First-principles data

diamond-cubic Ge [Fd-3m], interstitial W by r²SCAN → distance from the W atom to its nearest neighbour, Ge (charge +1) 2.46 Å, distance from the W atom to its nearest neighbour, Ge (charge 0) 2.44 Å